{"compound": "adlayer of EtCp on Al/Ir-terminated IrAl(110)", "system": "A = 1.79 nm²", "method": "rev-vdW-DF2", "Φ at 0.6 adsorbates per nm² [eV]": 4.67, "adsorbate Bader charge, averaged over the adlayer, at 0.6 adsorbates/nm² [e]": -0.35, "Φ at 1.1 adsorbates per nm² [eV]": 4.28, "adsorbate Bader charge, averaged over the adlayer, at 1.1 adsorbates/nm² [e]": -0.59, "Φ at 1.7 adsorbates per nm² [eV]": 3.98, "adsorbate Bader charge, averaged over the adlayer, at 1.7 adsorbates/nm² [e]": -0.43}